Formula & System & Method & Average Bader charge per Sn atom [e] & Average Bader charge per Zr atom [e] & Average Bader charge per O atom [e] \\
\hline
ZrO₂ (Pca2₁) doped with Sn at 6.25% of the cation sublattice & (111) film, ε_xx = ε_yy = +2%, single SQS cell (Zr₃₀Sn₂O₆₄) & r2SCAN+rVV10 & 2.58 & 2.69 & -1.34 \\